* clean α-Al2O3(0001) slab, surface Al atom (bonded to 3 O, and to C of the adsorbate; 0.5 Å above the adsorbate-free surface's top heavy atom; one of 2 alike) beside intact adsorbed MgCp2, adsorbed at an areal density of 0.73/nm²: r²SCAN ΔSCF on r²SCAN+rVV10 geometries (remark: its lab check passed, but had no case like this; partly dissociated, with a bond stretched by over 18%; its calibration, in a metal, may not carry over) Al 2p3/2 core ionization energy (relative to the vacuum level of the surface with no adsorbate, calibrated using one experimental peak) 78.09 eV
* AlN(0001) surface with three F atoms per four surface Al atoms, Al atom (in C2H6Al; bonded to 2 C, and to 2 F of the surface) of reacted AlMe2Cl (split into C2H6Al (on Al and F) and Cl (on Al)), adsorbed at an areal density of 1.00/nm²: PBEsol ΔSCF on r²SCAN+rVV10 geometries (remark: its lab check passed, but had no case like this; the slab has an unscreened polarization field; the slab's own field lowers the top's lines by roughly 0.55 eV against the substrate's; its calibration, in a metal, may not carry over; other products may be lower) Al 2p3/2 core ionization energy (relative to the vacuum level of the surface with no adsorbate, calibrated using one experimental peak) 81.30 eV
* bare NiAl(110), surface Al atom (bonded to 6 Ni and 2 Al, and to C and Al of the adsorbate; 0.3 Å above the adsorbate-free surface's top heavy atom) beside intact adsorbed AlMe3, coverage 1.08 per nm²: PBEsol ΔSCF on r²SCAN+rVV10 geometries (remark: its lab check passed, but had no case like this; its calibration, in a metal, may not carry over) Al 2p3/2 BE (vs. EF, one-point calibration to experiment) 72.73 eV
* α-cristobalite SiO2(101) with 4.9 single silanols per nm², Al atom (in CH5AlN; bonded to N and C, and to 2 O of the surface) of the adsorbed product of the step O-AlMe2* + NH3 → O-AlMe(NH2)* + CH4 (earlier: AlMe3 monomer binds at O-H and loses Me as CH4), coverage 0.61 per nm²: HSE06 ΔSCF on r²SCAN+rVV10 geometries (remark: its lab check passed, but had no case like this; its calibration, in a metal, may not carry over; the product may have lower forms) Al 2p3/2 core ionization energy (relative to the vacuum level of the surface with no adsorbate, calibrated using one experimental peak) 79.46 eV
* RuAl(110) (clean surface), surface Al atom (bonded to 6 Ru and 3 Al, and to S of the adsorbate; level with the adsorbate-free surface's top heavy atom) beside intact adsorbed COS, adsorbed at an areal density of 1.00/nm²: RPBE ΔSCF on r²SCAN+rVV10 geometries (remark: its lab check passed, but had no case like this; its calibration, in a metal, may not carry over; at best metastable, as a reacted form is lower) Al 2p3/2 BE (vs. EF, one-point calibration to experiment) 72.21 eV
* OH- and H-passivated Si(100)-2×1 (one of each per dimer, OH lining one side of the row and H the other), Al atom (bonded to 3 Cl, and to O of the surface) of intact adsorbed AlCl3, adsorbed at an areal density of 0.85/nm²: HSE06 ΔSCF on r²SCAN+rVV10 geometries (remark: its lab check passed, but had no case like this; its calibration, in a metal, may not carry over) Al 2p3/2 core ionization energy (relative to the vacuum level of the surface with no adsorbate, calibrated using one experimental peak) 79.64 eV
* adsorbate-free Ru (0001) facet, Al atom (in C4H10AlO; bonded to O and C, and to 2 Ru of the surface) of reacted AlMe2(OiPr) (split into C4H10AlO (on Ru) and CH3 (on Ru)), adsorbed at an areal density of 0.99/nm²: RPBE ΔSCF on r²SCAN+rVV10 geometries (remark: its lab check passed, but had no case like this; its calibration, in a metal, may not carry over; other products may be lower) Al 2p3/2 BE (vs. EF, one-point calibration to experiment) 72.56 eV
* gaseous isopropoxodimethylaluminium (AlMe2(OiPr)), Al atom (bonded to O and 2 C), isolated gas-phase molecule: HSE06 ΔSCF on r²SCAN+rVV10 geometries (remark: its lab check passed, but lacked some of these elements; its calibration, in a metal, may not carry over) Al 2p3/2 BE (vs. E_vac, one-point calibration to experiment) 79.43 eV